[PBEsol+D3] C38H22 (P21/c), at 2 GPa (remark: doubtful): me* = 2.85 m₀
[HSE06] MgSc2O4 (Cmce), on the lattice of MgLu2O4: average nearest-neighbor distance = 1.999 Å, Sc-site bond length averaged over the 4 nearest neighbours = 2.057 Å